DFT results

Q: What does MGGAC give for Sc_Sn (q = 0) in tetragonal Mg-Sc-Sn compound MgSc2Sn2 in P4/mbm (30-atom simulation cell)?
A: The density of states within about 0.4 eV of the Fermi energy is 0.548 states/eV per atom.

Task: estimate the r2SCAN+D4 result for a neutral Zn vacancy (site 2 of 3) in Cd5Zn3Se8 in Cm (32-atom cell, from the pure elements).
Answer: energy of formation 3.63 eV

Task: estimate the PBEsol result for monoclinic SnPb5O8 (tin lead oxide) in P2/m.
Answer: volume per atom 16.0 Å^3/atom

Q: What does r2SCAN give for a film with its surfaces parallel to the (001) planes of Pt-Pd-Sn compound PtPd8Sn2 (approximately 12 Å thick, indexed in the ordered unit cell, with Ni on the outermost Pd sites)?
A: The total magnetic moment per atom is 0.19 μB per atom.